First-principles data

| crystal | symmetry | system | theory | remark | result |
|---|---|---|---|---|---|
| C5H8NO3PS | P21/c | - | rVV10 | doubtful | hole effective mass m_h* harmonically averaged over directions 5.112 m_0 |
| ZrSiC2 | P63mc, no. 186 | - | LDA | - | hole effective mass m_h* harmonically averaged over directions 0.708 m_0 |
| BiCsTe2 | R3m, no. 160 | - | HSE06 | doubtful | hole effective mass m_h* harmonically averaged over directions 1.725 m_0 |
| TiCaF6 | Fm-3m, no. 225 | +2% biaxial strain in the (001) plane | HSE06 | doubtful | hole effective mass m_h* harmonically averaged over directions 5.239 m_0 |
| RhYLiSb | F-43m, no. 216 | - | r²SCAN | - | hole effective mass m_h* harmonically averaged over directions 0.262 m_0; G_VRH 53.75 GPa; polycrystalline Young's modulus (Hill) 137.5 GPa; C11 157.2 GPa; C12 76.73 GPa |
| ilmenite-type MgGeO3 | R-3, no. 148 | -0.5% uniaxial strain along [1-100] | optPBE-vdW | doubtful | hole effective mass m_h* harmonically averaged over directions 1.944 m_0 |
| InNaSbH | P63mc, no. 186 | - | r²SCAN | - | hole effective mass m_h* harmonically averaged over directions 0.204 m_0 |
| H4MnNBr3 | P63, no. 173 | - | r²SCAN | not the ground state; doubtful | hole effective mass m_h* harmonically averaged over directions 2.111 m_0 |